Calculations on B₂Fe₃ (P4/mbm) with PBEsol+SOC yield an electronic density of states near the Fermi level (within about 0.2 eV) of 0.829 states/eV per atom, a largest local spin magnetic moment μ_spin of 1.825 Bohr magnetons and a largest absolute orbital contribution to an atom's magnetic moment of 0.046 Bohr magnetons.
With HSE12s, we obtain for MgHf3Pt2 (P4/mmm) an electronic density of states near the Fermi level (within about 0.2 eV) of 0.587 states/eV per atom.